{"formula": "amorphous oxide with a metal composition of In:Ga:Zn = 4:1:1", "case": "O atom (bonded to 3 In and 1 Ga; 3.52 Å from the defect) at interstitial H (charge -1; as H on metal; nearest metals In at 1.9 Å, In at 2.2 Å, In at 2.5 Å, In at 2.6 Å and Zn at 3.2 Å)", "xc": "DFT-r2SCAN", "remark": "such values missed their lab check; a learned potential made the glass; usually not the lowest form at this charge; includes a lasting rearrangement of the glass", "oxygen-17 quadrupolar coupling C_Q [MHz]": 2.22, "asymmetry parameter of the nuclear quadrupole interaction": 0.53}
{"formula": "amorphous oxide with a metal composition of In:Ga:Zn = 5:1:3", "case": "O atom (bonded to 3 In and 1 Zn; 3.40 Å from the defect) at interstitial H (charge +1; as a hydroxyl; nearest metals In at 2.5 Å, In at 2.7 Å, Zn at 2.8 Å, In at 2.9 Å and In at 3.0 Å)", "xc": "HSE06 on r2SCAN geometries", "remark": "such values missed their lab check; a learned potential made the glass", "oxygen-17 quadrupolar coupling C_Q [MHz]": 1.63}
{"formula": "amorphous InGaZnO4 (a-InGaZnO4)", "case": "O atom (bonded to 2 Ga and 2 Zn; 3.13 Å from the defect) at interstitial H (charge +1; as a hydroxyl; nearest metals In at 2.5 Å, Ga at 2.5 Å, Zn at 2.5 Å, In at 2.5 Å and In at 3.0 Å)", "xc": "LAK on r2SCAN geometries", "remark": "such values missed their lab check; a learned potential made the glass", "oxygen-17 quadrupolar coupling C_Q [MHz]": 1.96}
{"formula": "amorphous oxide with a metal composition of In:Ga:Zn = 3:1:2", "case": "O atom (bonded to 4 In; 2.63 Å from the defect) at an O vacancy (charge 0; the missing O was bonded to 2 In and 1 Ga; nearest metals In at 1.5 Å, In at 1.6 Å, Ga at 2.9 Å, Ga at 3.1 Å and In at 3.4 Å)", "xc": "LAK on r2SCAN geometries", "remark": "such values missed their lab check; a learned potential made the glass; it may ionize in a larger cell; includes a lasting rearrangement of the glass", "oxygen-17 quadrupolar coupling C_Q [MHz]": -1.91}
{"formula": "amorphous oxide with a metal composition of In:Ga:Zn = 2:1:2", "case": "O atom (bonded to 3 In and 1 Zn; 2.45 Å from the defect) at an O vacancy holding one H (charge +1; as H on metal; the missing O was bonded to 2 In and 2 Zn; nearest metals In at 2.1 Å, In at 2.3 Å, Zn at 2.5 Å, Zn at 3.1 Å and In at 3.7 Å)", "xc": "LAK on r2SCAN geometries", "remark": "such values missed their lab check; a learned potential made the glass", "oxygen-17 quadrupolar coupling C_Q [MHz]": 2.12}
{"formula": "a-InZnO (In:Zn = 1:1)", "case": "O atom (bonded to 1 In and 3 Zn at 2.00 to 2.06 Å), defect-free, melt-quenched sample 3", "xc": "LAK on r2SCAN geometries", "remark": "such values missed their lab check; a learned potential made the glass", "oxygen-17 quadrupolar coupling C_Q [MHz]": -2.29}
{"formula": "a-InZnO (In:Zn = 1:2)", "case": "O atom (bonded to 2 In and 2 Zn; 3.03 Å from the defect) at interstitial H (charge -1; as a hydroxyl; nearest metals Zn at 2.5 Å, Zn at 2.5 Å, In at 2.5 Å, Zn at 2.6 Å and Zn at 2.8 Å)", "xc": "LAK on r2SCAN geometries", "remark": "such values missed their lab check; a learned potential made the glass; metals trap two of the electrons, and in HSE06 such forms are almost never as stable as charge +1", "oxygen-17 quadrupolar coupling C_Q [MHz]": 2.36}
{"formula": "a-InZnO (In:Zn = 5:1)", "case": "O atom (bonded to 3 In and 1 Zn; 3.83 Å from the defect) at an O vacancy holding two H (charge +2; as one H on metal and a hydroxyl; the missing O was bonded to 4 In and 1 Zn; nearest metals Zn at 2.0 Å, In at 2.3 Å, In at 2.6 Å, In at 2.7 Å and In at 2.8 Å)", "xc": "DFT-r2SCAN", "remark": "such values missed their lab check; a learned potential made the glass", "oxygen-17 quadrupolar coupling C_Q [MHz]": 1.54, "asymmetry parameter of the nuclear quadrupole interaction": 0.79}
{"formula": "a-InGaO (In:Ga = 2:1)", "case": "O atom (bonded to 1 In and 3 Ga; 3.07 Å from the defect) at interstitial H (charge +1; as a hydroxyl; nearest metals Ga at 2.5 Å, Ga at 2.6 Å, Ga at 2.6 Å, In at 2.8 Å and In at 2.9 Å)", "xc": "LAK on r2SCAN geometries", "remark": "such values missed their lab check; a learned potential made the glass", "oxygen-17 quadrupolar coupling C_Q [MHz]": 2.30}
{"formula": "amorphous In-Ga-Zn oxide (In:Ga:Zn = 2:1:1)", "case": "O atom (bonded to 3 In; 2.84 Å from the defect) at interstitial H (charge -1; as H on metal; nearest metals Ga at 1.5 Å, In at 2.3 Å, In at 2.9 Å, In at 3.1 Å and In at 3.3 Å)", "xc": "LAK on r2SCAN geometries", "remark": "such values missed their lab check; a learned potential made the glass; usually not the lowest form at this charge; includes a lasting rearrangement of the glass", "oxygen-17 quadrupolar coupling C_Q [MHz]": 5.27}
{"formula": "amorphous oxide with a metal composition of In:Ga:Zn = 4:2:3", "case": "O atom (bonded to 2 In and 2 Zn; 3.18 Å from the defect) at interstitial H (charge +1; as a hydroxyl; nearest metals Zn at 2.3 Å, In at 2.6 Å, In at 2.6 Å, Zn at 2.6 Å and In at 3.0 Å)", "xc": "HSE06 on r2SCAN geometries", "remark": "such values missed their lab check; a learned potential made the glass; the structure isn't a minimum in HSE06; includes a lasting rearrangement of the glass", "oxygen-17 quadrupolar coupling C_Q [MHz]": -2.95}
{"formula": "amorphous oxide with a metal composition of In:Ga:Zn = 1:1:2", "case": "O atom (bonded to 2 In and 1 Ga at 1.88 to 2.16 Å), defect-free, melt-quenched sample 3", "xc": "LAK on r2SCAN geometries", "remark": "such values missed their lab check; a learned potential made the glass", "oxygen-17 quadrupolar coupling C_Q [MHz]": 3.04}
{"formula": "a-GaZnO (Ga:Zn = 5:1)", "case": "O atom (bonded to 3 Ga at 1.86 to 1.92 Å) (the 3rd highest in coupling of 3 such), defect-free, melt-quenched sample 2", "xc": "HSE06 on r2SCAN geometries", "remark": "such values missed their lab check; a learned potential made the glass", "oxygen-17 quadrupolar coupling C_Q [MHz]": 5.18}
{"formula": "amorphous In2O3 (a-In2O3)", "case": "O atom (bonded to 4 In; 2.86 Å from the defect) at interstitial H (charge -1; as a hydroxyl; nearest metals In at 2.4 Å, In at 2.5 Å, In at 2.6 Å, In at 2.8 Å and In at 3.1 Å)", "xc": "DFT-r2SCAN", "remark": "such values missed their lab check; a learned potential made the glass; the structure isn't a minimum in HSE06; metals trap two of the electrons, and in HSE06 such forms are almost never as stable as charge +1; includes a lasting rearrangement of the glass", "oxygen-17 quadrupolar coupling C_Q [MHz]": 1.92, "asymmetry parameter of the nuclear quadrupole interaction": 0.55}
{"formula": "amorphous Ga-Zn oxide (Ga:Zn = 1:1)", "case": "O atom (bonded to 1 Ga and 3 Zn; to 1 Ga and 2 Zn without the defect; 2.78 Å from the defect) at interstitial H (charge +1; as a hydroxyl; nearest metals Zn at 2.4 Å, Zn at 2.4 Å, Zn at 2.5 Å, Ga at 2.6 Å and Ga at 2.7 Å)", "xc": "HSE06 on r2SCAN geometries", "remark": "such values missed their lab check; a learned potential made the glass; includes a lasting rearrangement of the glass; the sign means little, as η is near 1", "oxygen-17 quadrupolar coupling C_Q [MHz]": -3.77}
{"formula": "amorphous oxide with a metal composition of In:Ga:Zn = 3:1:1", "case": "O atom (bonded to 3 In and 1 Zn; 3.29 Å from the defect) at an O vacancy holding one H (charge +1; as H on metal; the missing O was bonded to 3 In and 1 Ga; nearest metals Ga at 1.7 Å, In at 2.3 Å, In at 2.6 Å, In at 2.7 Å and In at 3.3 Å)", "xc": "DFT-r2SCAN", "remark": "such values missed their lab check; a learned potential made the glass; the sign means little, as η is near 1", "oxygen-17 quadrupolar coupling C_Q [MHz]": -2.73, "asymmetry parameter of the nuclear quadrupole interaction": 0.97}
{"formula": "amorphous In-Ga-Zn oxide (In:Ga:Zn = 10:1:1)", "case": "O atom (bonded to 2 In and 1 Ga; 3.17 Å from the defect) at an O vacancy (charge 0; the missing O was bonded to 3 In; nearest metals In at 1.3 Å, In at 1.9 Å, In at 2.5 Å, In at 3.6 Å and In at 3.6 Å)", "xc": "HSE06 on r2SCAN geometries", "remark": "such values missed their lab check; a learned potential made the glass; includes a lasting rearrangement of the glass", "oxygen-17 quadrupolar coupling C_Q [MHz]": 5.69}
{"formula": "amorphous oxide with a metal composition of In:Ga:Zn = 1:3:2", "case": "O atom (bonded to 2 Ga and 1 Zn; 3.87 Å from the defect) at interstitial H (charge -1; as a hydroxyl; nearest metals Ga at 2.4 Å, In at 2.7 Å, In at 2.8 Å, Ga at 3.1 Å and Zn at 3.4 Å)", "xc": "HSE06 on r2SCAN geometries", "remark": "such values missed their lab check; a learned potential made the glass; metals trap two of the electrons, and in HSE06 such forms are almost never as stable as charge +1", "oxygen-17 quadrupolar coupling C_Q [MHz]": 5.14}
{"formula": "a-InZnO (In:Zn = 2:1)", "case": "O atom (bonded to 2 In and 2 Zn; 3.39 Å from the defect) at an O vacancy (charge 0; the missing O was bonded to 3 In; nearest metals In at 1.4 Å, In at 2.1 Å, In at 2.4 Å, In at 3.3 Å and In at 3.3 Å)", "xc": "LAK on r2SCAN geometries", "remark": "such values missed their lab check; a learned potential made the glass", "oxygen-17 quadrupolar coupling C_Q [MHz]": 2.37}
{"formula": "a-GaZnO (Ga:Zn = 2:1)", "case": "O atom (bonded to 2 Ga and 1 Zn; 3.57 Å from the defect) at interstitial H (charge -1; as a hydroxyl; nearest metals Ga at 2.5 Å, Ga at 2.5 Å, Zn at 2.6 Å, Zn at 2.7 Å and Ga at 3.1 Å)", "xc": "LAK on r2SCAN geometries", "remark": "such values missed their lab check; a learned potential made the glass; metals trap two of the electrons, and in HSE06 such forms are almost never as stable as charge +1; includes a lasting rearrangement of the glass", "oxygen-17 quadrupolar coupling C_Q [MHz]": 4.39}
{"formula": "amorphous oxide with a metal composition of In:Ga:Zn = 2:2:1", "case": "O atom (bonded to 2 In and 1 Ga at 1.80 to 2.12 Å) (the lower in coupling of 2 such), defect-free, melt-quenched sample 2", "xc": "LAK on r2SCAN geometries", "remark": "such values missed their lab check; a learned potential made the glass", "oxygen-17 quadrupolar coupling C_Q [MHz]": -3.57}
{"formula": "amorphous oxide with a metal composition of In:Ga:Zn = 1:2:1", "case": "O atom (bonded to 3 Zn at 1.89 to 1.94 Å), defect-free, melt-quenched sample 3", "xc": "HSE06 on r2SCAN geometries", "remark": "such values missed their lab check; a learned potential made the glass", "oxygen-17 quadrupolar coupling C_Q [MHz]": 3.45}
{"formula": "amorphous Ga2O3 (a-Ga2O3)", "case": "O atom (bonded to 3 Ga at 1.86 to 1.88 Å), defect-free, melt-quenched sample 3", "xc": "HSE06 on r2SCAN geometries", "remark": "such values missed their lab check; a learned potential made the glass", "oxygen-17 quadrupolar coupling C_Q [MHz]": 6.63}
{"formula": "a-InGaO (In:Ga = 1:1)", "case": "O atom (bonded to 1 In and 2 Ga; 3.85 Å from the defect) at interstitial H (charge -1; as a hydroxyl; nearest metals In at 2.4 Å, In at 2.5 Å, Ga at 2.8 Å, In at 2.9 Å and In at 3.0 Å)", "xc": "DFT-r2SCAN", "remark": "such values missed their lab check; a learned potential made the glass; it may ionize in a larger cell; metals trap two of the electrons, and in HSE06 such forms are almost never as stable as charge +1; includes a lasting rearrangement of the glass", "oxygen-17 quadrupolar coupling C_Q [MHz]": 4.03, "asymmetry parameter of the nuclear quadrupole interaction": 0.23}